First-principles data

c-C(CH2CH3)(O)CCCHCH/Ru(10-15) was studied in rev-vdW-DF2, where its shortest bond from adsorbate O to surface Ru equals 2.01 Å, its shortest bond from adsorbate C to surface Ru equals 2.01 Å, its longest C-C bond length within the adsorbate equals 1.54 Å and its C-O bond length within the adsorbate equals 1.46 Å. MoOCl4 adsorbed on the clean RuO2(110) surface (adsorbed as the whole molecule, 0.85 per square nanometre) was studied in rev-vdW-DF2 (remark: at best metastable, as a reacted form is lower in r2SCAN+rVV10), where its shortest bond from adsorbate O to surface Ru equals 2.02 Å. Within vdW-DF2, methanol adsorbed on clean RuAl(110) (adsorbed as the whole molecule, 1.00 per square nanometre) is found to have a shortest bond from adsorbate O to surface Ru of 2.42 Å.